Computed values

Q: What does r2SCAN give for ScZrN (space group Cm)?
A: The volumetric mass density is 5.37 g cm⁻³, the ΔE vs. competing phases is 21 meV per atom, the cohesive energy is 6.28 eV per atom and the density of states at the Fermi level is 0.37 per eV per atom.

Task: estimate the r2SCAN+rVV10 result for In₂SnO₂ (space group I4/mmm).
Answer: volumetric mass density 6.36 g cm⁻³, ΔE vs. competing phases 59 meV per atom, cohesive energy 4.11 eV per atom and density of states at the Fermi level 0.11 per eV per atom

Q: What does r2SCAN give for Ca7LaCo8N8 (space group P-4m2)?
A: The volumetric mass density is 4.60 g cm⁻³, the ΔE vs. competing phases is 26 meV per atom and the density of states at the Fermi level is 0.14 per eV per atom.

Q: What does r2SCAN give for NiB₈ (space group Pm)?
A: The volumetric mass density is 3.43 g cm⁻³, the ΔE vs. competing phases is 118 meV per atom, the cohesive energy is 5.96 eV per atom and the density of states at the Fermi level is 0.16 per eV per atom.

Q: What does r2SCAN give for Mo₇Si₃ (space group P-1)?
A: The volumetric mass density is 8.65 g cm⁻³, the ΔE vs. competing phases is 90 meV per atom, the cohesive energy is 5.61 eV per atom and the density of states at the Fermi level is 0.48 per eV per atom.

Q: What does r2SCAN give for Nb₂Fe₃Co (space group R-3m)?
A: The volumetric mass density is 8.38 g cm⁻³, the ΔE vs. competing phases is 59 meV per atom, the cohesive energy is 5.30 eV per atom and the density of states at the Fermi level is 0.84 per eV per atom.

Task: estimate the r2SCAN result for CaIn2TiO6 (space group R3).
Answer: volumetric mass density 5.59 g cm⁻³, ΔE vs. competing phases 66 meV per atom and cohesive energy 5.44 eV per atom

Task: estimate the PBEsol result for Mn₂MoIn (space group Fm-3m).
Answer: volumetric mass density 9.55 g cm⁻³, ΔE vs. competing phases 337 meV per atom and density of states at the Fermi level 0.66 per eV per atom

Task: estimate the r2SCAN result for FeRh₇Be₄Al₄ (space group P-43m).
Answer: volumetric mass density 7.97 g cm⁻³, ΔE vs. competing phases 80 meV per atom, cohesive energy 5.32 eV per atom and density of states at the Fermi level 0.31 per eV per atom

Q: What does r2SCAN give for CaPtGa₂O₅ (space group P2/m)?
A: The volumetric mass density is 7.25 g cm⁻³, the ΔE vs. competing phases is 117 meV per atom, the cohesive energy is 4.99 eV per atom and the density of states at the Fermi level is 0.05 per eV per atom.

Q: What does r2SCAN give for Zr₆Ta₂NbC₂N₇ (space group R3m)?
A: The volumetric mass density is 8.88 g cm⁻³, the ΔE vs. competing phases is 32 meV per atom, the cohesive energy is 7.42 eV per atom and the density of states at the Fermi level is 0.20 per eV per atom.

Q: What does r2SCAN+rVV10 give for NdFeTe₃ (space group Cmcm)?
A: The volumetric mass density is 6.03 g cm⁻³, the ΔE vs. competing phases is 212 meV per atom and the density of states at the Fermi level is 0.25 per eV per atom.

Q: What does r2SCAN give for LiFeCr₄S₈ (space group F-43m)?
A: The volumetric mass density is 3.51 g cm⁻³, the ΔE vs. competing phases is -18 meV per atom and the cohesive energy is 4.18 eV per atom.

Q: What does r2SCAN+rVV10 give for WO₃(N₂O₄) (space group P-42₁m)?
A: The volumetric mass density is 3.67 g cm⁻³, the ΔE vs. competing phases is 72 meV per atom and the cohesive energy is 4.79 eV per atom.

Q: What does r2SCAN+rVV10 give for Sb₂SiS₅ (space group P-1)?
A: The volumetric mass density is 3.54 g cm⁻³, the ΔE vs. competing phases is 63 meV per atom and the cohesive energy is 3.64 eV per atom.

Task: estimate the r2SCAN result for V₂Cr₄Ga₃N₃ (space group I4mm).
Answer: volumetric mass density 6.55 g cm⁻³, ΔE vs. competing phases 117 meV per atom, cohesive energy 4.39 eV per atom and density of states at the Fermi level 0.45 per eV per atom

Task: estimate the r2SCAN result for Fe4Os (space group I4/mmm).
Answer: volumetric mass density 11.22 g cm⁻³, ΔE vs. competing phases 31 meV per atom, cohesive energy 5.32 eV per atom and density of states at the Fermi level 0.51 per eV per atom

Q: What does r2SCAN+rVV10 give for BiPtAlSe₄ (space group C2/m)?
A: The volumetric mass density is 7.93 g cm⁻³, the ΔE vs. competing phases is 128 meV per atom, the cohesive energy is 3.84 eV per atom and the density of states at the Fermi level is 0.19 per eV per atom.

Task: estimate the r2SCAN result for NaTaWN4 (space group C2221).
Answer: volumetric mass density 5.93 g cm⁻³ and cohesive energy 5.95 eV per atom

Task: estimate the r2SCAN result for NaZnAl₂N₃ (space group Pmn2₁).
Answer: volumetric mass density 3.68 g cm⁻³, ΔE vs. competing phases 39 meV per atom, cohesive energy 4.39 eV per atom and density of states at the Fermi level 0.01 per eV per atom

Task: estimate the r2SCAN+rVV10 result for NbVO₄F₂ (space group Pmn2₁) (no spin).
Answer: volumetric mass density 3.97 g cm⁻³ and cohesive energy 5.95 eV per atom

Q: What does r2SCAN give for CaCu₂Co₂AuGe₂O₁₂ (space group Pnnn)?
A: The volumetric mass density is 7.17 g cm⁻³, the ΔE vs. competing phases is 71 meV per atom and the cohesive energy is 4.60 eV per atom.

Task: estimate the r2SCAN result for Al5C3N (space group P63mc).
Answer: volumetric mass density 3.02 g cm⁻³, ΔE vs. competing phases 55 meV per atom and cohesive energy 5.54 eV per atom
As measured, Al5C3N (P63mc) has a density of 3.039 g/cm³ (X-ray density, X-ray diffraction).

Task: estimate the r2SCAN result for MgSiO₃ (space group Cc).
Answer: volumetric mass density 2.46 g cm⁻³, ΔE vs. competing phases 124 meV per atom and cohesive energy 5.92 eV per atom
Experiment gives MgSiO3 (enstatite, Pbca) a density of 3.194 g/cm³ (298 K, X-ray diffraction).